Computed values

transition-state theory on RPBE with r²SCAN+rVV10's prefactor run on isolated Cu adatom at an Zn-alloyed close-packed step edge on Cu(100) (Zn in alternate edge sites) (remark: the same calculation in r2SCAN+rVV10 missed its lab check on barriers; the added element's arrangement is assumed) finished: rate per path of hopping on the terrace (25 °C) = 8900 s⁻¹, rate per path of hopping on the terrace (100 °C) = 480000 s⁻¹, rate per path of hopping on the terrace (250 °C) = 4.5e+07 s⁻¹, rate per path of hopping on the terrace (400 °C) = 5.6e+08 s⁻¹